We ran r2SCAN with HSE06 band edges on the ZrRuSi/BAs(001) interface (remark: this method failed its lab check) and found that its n-type barrier height is 0.77 eV and its p-type barrier height is 0.99 eV. When a film of amorphous Zr0.2Si0.8O2 on Si is calculated with r2SCAN with hybrid band edges (remark: a learned potential made the glass; this method failed its lab check), the electron injection barrier is 2.382 eV and the hole injection barrier is 5.482 eV. We ran r2SCAN+rVV10 with HSE06 band edges on the interface between W(110) and LaAlO3(10−14) and found that its n-type barrier height is 1.41 eV. When the WIr/c-BN(001) interface is calculated with r2SCAN with HSE06 band edges (remark: this method failed its lab check), the n-type barrier height is 3.77 eV and the p-type barrier height is 2.01 eV. When the Nb6C5/SiGe(001) interface is calculated with r2SCAN with HSE06 band edges (remark: this method failed its lab check), the n-type barrier height is 0.52 eV and the p-type barrier height is 0.52 eV. When 1L-ZrSe2/ZrTe2 is calculated with r2SCAN+rVV10 with HSE06 band edges (remark: this method failed a lab check: a barrier's change between two contacts, against spectra), the n-type barrier height is 0.258 eV and the p-type barrier height is 0.784 eV. When I41/amd Sn(101) on I-42m Cu2CdGeSe4(103) is calculated with r2SCAN+rVV10 with HSE06 band edges (remark: this method failed a lab check: a barrier's change between two metals on one substrate), the n-type barrier height is 0.21 eV and the p-type barrier height is 0.61 eV. We ran r2SCAN with HSE06 band edges on the Ba/InAlAs2(110) interface (remark: this method failed a lab check: a barrier's change between two contacts on one III–V crystal; this method failed a lab check: a barrier's change between two nitrides or other such compounds on Si or Ge) and found that its n-type barrier height is 0.26 eV and its p-type barrier height is 1.10 eV. When the CuAl2/SiGe(001) interface is calculated with r2SCAN with HSE06 band edges (remark: this method failed its lab check), the n-type barrier height is 0.72 eV and the p-type barrier height is 0.31 eV. We ran r2SCAN with HSE06 band edges on the Ti2N/c-BN(110) interface (remark: this method failed its lab check) and found that its n-type barrier height is 2.38 eV and its p-type barrier height is 3.40 eV. We ran r2SCAN+rVV10 with HSE06 band edges on Ag(111) on LiGaO2(010) (β-NaFeO2 structure) and found that its n-type barrier height is 1.92 eV. When R-3m Ti5Al2C3(0001) on Fd-3m MgRh2O4(111) is calculated with r2SCAN+rVV10 with HSE06 band edges (remark: this method failed a lab check: a barrier's change between two metals on one substrate), the n-type barrier height is 0.54 eV and the p-type barrier height is 2.58 eV. We ran r2SCAN+rVV10 with HSE06 band edges on the tetragonal Mn2Au(001)/cubic Mg3P2(110) interface (remark: this method failed a lab check: a barrier's change between two metals on one substrate) and found that its n-type barrier height is 0.14 eV and its p-type barrier height is 2.09 eV. We ran r2SCAN with HSE06 band edges on Ti5Si3 on GaP(001) (remark: this method failed a lab check: a barrier's change between two contacts on one III–V crystal; this method failed a lab check: a barrier's change between two nitrides or other such compounds on Si or Ge) and found that its n-type barrier height is 1.22 eV and its p-type barrier height is 1.01 eV. We ran r2SCAN with HSE06 band edges on the Pd3Pb/Si(001) interface (remark: this method failed its lab check) and found that its n-type barrier height is 0.60 eV and its p-type barrier height is 0.52 eV. We ran r2SCAN with HSE06 band edges on the Au/InAlAs2(110) interface (remark: this method failed a lab check: a barrier's change between two contacts on one III–V crystal; this method failed a lab check: a barrier's change between two nitrides or other such compounds on Si or Ge) and found that its n-type barrier height is 0.76 eV and its p-type barrier height is 0.60 eV. When the Pt/AlN(000-1) interface is calculated with r2SCAN with HSE06 band edges (remark: this method failed its lab check), the n-type barrier height is 3.54 eV and the p-type barrier height is 2.06 eV. Experiment gives Pt on AlN a Schottky barrier for electrons of 0.9 eV (film, 293 K, apparent barrier, ideality factor 5.5, Si-doped n-type, 2 nm GaN cap, forward I-V). When the interface between TiAl(101) and polar orthorhombic hafnia-type HfO2(100) is calculated with r2SCAN+rVV10 with HSE06 band edges, the n-type barrier height is 1.62 eV. When the IrSi/diamond(110) interface is calculated with r2SCAN with HSE06 band edges (remark: this method failed its lab check), the n-type barrier height is 4.34 eV and the p-type barrier height is 0.96 eV. When Ge in place of Ga or In at the interface of TiN(001) on In0.5Ga0.5As(001) (1.44×10¹⁴ per cm²) is calculated with HSE06 (remark: the Fermi level reaches a band edge; an idealized interface; the same calculation in r2SCAN failed its lab check on Si and Ge), the electron SBH is -0.34 eV and the hole barrier height is 0.97 eV. When Rh(001) on YF3(010) (β-YF3 structure) is calculated with r2SCAN+rVV10 with HSE06 band edges, the n-type barrier height is 4.10 eV. When 1L-WSe2/NiAl(110) is calculated with r2SCAN+rVV10 with HSE06 band edges (remark: this method failed a lab check: a barrier's change between two contacts, against spectra), the n-type barrier height is 0.712 eV and the p-type barrier height is 1.038 eV. We ran r2SCAN+rVV10 with HSE06 band edges on the cubic YMg(100)/cubic RuS2(100) interface (remark: this method failed a lab check: a barrier's change between two metals on one substrate) and found that its n-type barrier height is 0.29 eV and its p-type barrier height is 1.46 eV. We ran r2SCAN+rVV10 with HSE06 band edges on NiAl(110) on CaZrO3(001) (orthorhombic perovskite structure) and found that its n-type barrier height is 1.67 eV.